Compound, Symmetry, Method, Remark, Energy of mixing from SrTiO3 and SrSnO3 in the I4/mcm structure [meV/atom]
tetragonal Sr2TiSnO6, I4/m, GGA-PBEsol, doubtful: the cell and its end members may not have kept one structure, 4.632